Simulation summary

GFN1-xTB (tight binding) run on Si5C3Ge2 [Cm], +1.2% [001] uniaxial strain (remark: doubtful: this method may have relaxed the cell to another structure than the given one) finished: average DOS within approximately ±0.2 eV of the Fermi level = 0.263 states/eV per atom, strain energy = 0.880 meV atom⁻¹, uniaxial stress σ (positive in tension) = 1.741 GPa
vdW-DF-C09 run on intermetallic V2ReRu [Fm-3m] finished: average DOS within approximately ±0.2 eV of the Fermi level = 0.937 states/eV per atom
PBE run on NiRu [R-3m] finished: average DOS within approximately ±0.2 eV of the Fermi level = 1.287 states/eV per atom, Fermi velocity averaged over the Fermi surface = 3.771 10⁵ m/s
LDA run on TiNbCAl [R3m], in the TiNbCSi lattice finished: average DOS within approximately ±0.2 eV of the Fermi level = 0.341 states/eV per atom, Fermi velocity averaged over the Fermi surface = 3.345 10⁵ m/s
WC run on InBPSb [Pmm2] finished: average DOS within approximately ±0.2 eV of the Fermi level = 0.437 states/eV per atom, Fermi velocity averaged over the Fermi surface = 6.919 10⁵ m/s
PBEsol+U run on MoOS [P4/nmm] (remark: doubtful: it relaxed to a cell whose proportions differ from the given one's by over 8%) finished: average DOS within approximately ±0.2 eV of the Fermi level = 0.287 states/eV per atom
PBE run on body-centered cubic Nb finished: average DOS within approximately ±0.2 eV of the Fermi level = 1.546 states/eV per atom, Fermi velocity averaged over the Fermi surface = 5.508 10⁵ m/s
PBE run on TaNbSe5 [Pm], on the lattice of TaNbS5 finished: average DOS within approximately ±0.2 eV of the Fermi level = 0.476 states/eV per atom
PBEsol run on WSiC2 [Pmn21], +0.75% equibiaxial strain in (010) finished: average DOS within approximately ±0.2 eV of the Fermi level = 0.458 states/eV per atom, strain energy = 1.349 meV atom⁻¹, average in-plane normal stress (+ tensile, − compressive) = 2.726 GPa
LAK run on HfTiBN [R3m] finished: average DOS within approximately ±0.2 eV of the Fermi level = 0.210 states/eV per atom, Fermi velocity averaged over the Fermi surface = 4.676 10⁵ m/s
WC run on B2 VRu [Pm-3m] finished: average DOS within approximately ±0.2 eV of the Fermi level = 1.481 states/eV per atom, Fermi velocity averaged over the Fermi surface = 3.262 10⁵ m/s
r2SCAN run on Si5C4Ge [I-4m2] finished: average DOS within approximately ±0.2 eV of the Fermi level = 0.142 states/eV per atom
vdW-DF-cx run on GeSi3C6 [R3m], 4 GPa finished: average DOS within approximately ±0.2 eV of the Fermi level = 0.203 states/eV per atom
PBE run on PbNaO2 [P4/mmm] finished: average DOS within approximately ±0.2 eV of the Fermi level = 0.187 states/eV per atom, Fermi velocity averaged over the Fermi surface = 7.367 10⁵ m/s, G_Hill = 52.83 GPa, aggregate Young's modulus Y (VRH) = 132.7 GPa, stiffness matrix element C11 = 150.3 GPa, stiffness matrix element C12 = 61.99 GPa
PBEsol run on nickel arsenide (NiAs2) [Fm-3m], +1.5% uniaxial deformation along [110], cell otherwise fixed finished: average DOS within approximately ±0.2 eV of the Fermi level = 0.307 states/eV per atom, Fermi velocity averaged over the Fermi surface = 5.485 10⁵ m/s, strain energy = 1.837 meV atom⁻¹, uniaxial stress σ (positive in tension) = 2.367 GPa
PBE run on PtPb4 [P4/nbm], -2.25% biaxial strain in the (100) plane finished: average DOS within approximately ±0.2 eV of the Fermi level = 0.500 states/eV per atom, strain energy = 5.900 meV atom⁻¹, average in-plane normal stress (+ tensile, − compressive) = -1.505 GPa
PBEsol run on Si5Ge2Sn3 [Cm], +1% equibiaxial strain in (001) (remark: doubtful: the k-mesh, or the interpolation on it, may be too coarse) finished: average DOS within approximately ±0.2 eV of the Fermi level = 0.072 states/eV per atom
TPSS run on Pb2CuO2Cl2 [I4/mmm] finished: average DOS within approximately ±0.2 eV of the Fermi level = 0.144 states/eV per atom
PBE run on AgGaSeTe [Fmmm] finished: average DOS within approximately ±0.2 eV of the Fermi level = 0.051 states/eV per atom
LDA run on zirconium copper silicide (ZrCuSi2) [P4/nmm], -3% equibiaxial strain in (001) finished: average DOS within approximately ±0.2 eV of the Fermi level = 0.348 states/eV per atom, strain energy = 23.64 meV atom⁻¹, average in-plane normal stress (+ tensile, − compressive) = -8.902 GPa
LDA run on Ba3Al2Si2 [Immm] finished: average DOS within approximately ±0.2 eV of the Fermi level = 0.543 states/eV per atom
r2SCAN run on strontium titanium ruthenium oxide (Sr2TiRuO6) [P4/mmm], ε_biax = +3.6% in the (100) plane, all other strains zero finished: average DOS within approximately ±0.2 eV of the Fermi level = 0.138 states/eV per atom, spin polarization P close to the Fermi level = -83.55 %, max. atomic spin moment ms = 1.442 μB, strain energy = 38.76 meV atom⁻¹, average in-plane normal stress (+ tensile, − compressive) = 13.41 GPa
PBEsol run on TiTaSiGe [Pmmm], +2.25% biaxial strain in the (001) plane, other dimensions held finished: average DOS within approximately ±0.2 eV of the Fermi level = 0.501 states/eV per atom, strain energy = 14.94 meV atom⁻¹, average in-plane normal stress (+ tensile, − compressive) = 6.665 GPa
PBEsol run on RhCoPd2 [C2/m] finished: average DOS within approximately ±0.2 eV of the Fermi level = 1.327 states/eV per atom, Fermi velocity averaged over the Fermi surface = 2.899 10⁵ m/s, spin polarization P close to the Fermi level = -32.06 %, max. atomic spin moment ms = 2.040 μB
PW91 run on IrNi3Ge2Si2 [Pm] finished: average DOS within approximately ±0.2 eV of the Fermi level = 0.287 states/eV per atom
rev-vdW-DF2 run on SnCd3Se3Te [Pmmm] finished: average DOS within approximately ±0.2 eV of the Fermi level = 0.199 states/eV per atom
LDA run on indium sulfide (InS) [P63mc] (remark: doubtful) finished: average DOS within approximately ±0.2 eV of the Fermi level = 0.460 states/eV per atom, Fermi velocity averaged over the Fermi surface = 5.766 10⁵ m/s
PBEsol run on intermetallic NiInSn [P3m1] finished: average DOS within approximately ±0.2 eV of the Fermi level = 0.437 states/eV per atom, Fermi velocity averaged over the Fermi surface = 7.067 10⁵ m/s
PBE+D3(BJ) run on AuAlOSe [R3m] finished: average DOS within approximately ±0.2 eV of the Fermi level = 0.278 states/eV per atom, Fermi velocity averaged over the Fermi surface = 8.612 10⁵ m/s
PBE run on Na2InBC2 [P-6m2] finished: average DOS within approximately ±0.2 eV of the Fermi level = 0.228 states/eV per atom
PBEsol run on TiTaC2 [Pmmn], +2.4% uniaxial strain along [100], other dimensions held finished: average DOS within approximately ±0.2 eV of the Fermi level = 0.301 states/eV per atom, strain energy = 10.87 meV atom⁻¹, uniaxial stress σ (positive in tension) = 13.37 GPa
PW91 run on fcc Pt finished: average DOS within approximately ±0.2 eV of the Fermi level = 1.909 states/eV per atom, Fermi velocity averaged over the Fermi surface = 4.060 10⁵ m/s, G_Hill = 53.28 GPa, aggregate Young's modulus Y (VRH) = 149.1 GPa, stiffness matrix element C11 = 303.6 GPa, stiffness matrix element C12 = 217.5 GPa [lab value: shear modulus = 61.2 GPa (fcc), Young's modulus = 171 GPa (298 K, commercially pure), C11 = 347 GPa (fcc), C12 = 250.7 GPa (fcc, 298 K)]